Calculated properties

| Crystal | Space group | Method | Remark | ΔE_mix vs. P63/mmc SnCu and P63/mmc SnAg [meV atom⁻¹] |
|---|---|---|---|---|
| Sn6CuAg5 | R-3 | DFT-PBEsol | doubtful: the cell and its end members may not have kept one structure | 8.789 |